the reaction of Ta(NH2)Br4 with NH3 to form Ta(NH2)2Br3 and HBr in the gas phase was studied in ωB97M-V//ωB97X-D3(BJ), where its κ_Eckart (highest TS, 100 °C) equals 1, its κ_Eckart (highest TS, 200 °C) equals 1, its κ_Eckart (highest TS, 300 °C) equals 1 and its κ_Eckart (highest TS, 400 °C) equals 1.